First-principles data

Crystal  System  Method  Remark  ¹⁷O quadrupolar coupling constant C_Q [MHz]
amorphous indium-zinc oxide (1:1 In:Zn)  O atom (bonded to 1 In and 3 Zn; 3.58 Å from the defect) at an O vacancy (charge +2; the missing O was bonded to 2 In and 2 Zn; nearest metals Zn at 2.3 Å, In at 2.5 Å, In at 2.7 Å, Zn at 3.1 Å and Zn at 3.2 Å)  LAK on r²SCAN geometries  such values missed their lab check; a learned potential made the glass  -1.43